{"formula": "β-Ga2O3", "sg": "C2/m", "case": "interstitial N, net spin 2 μB at charge +1 and 1 μB at charge 0, in a metastable form at charge +1", "xc": "DD-r2SCAN", "remark": "the host also self-traps holes; such values missed their lab check", "vertical emission energy if radiative (hole capture at charge 0) [eV]": 1.41, "vertical photoionization energy (hole release from charge +1) [eV]": 4.46}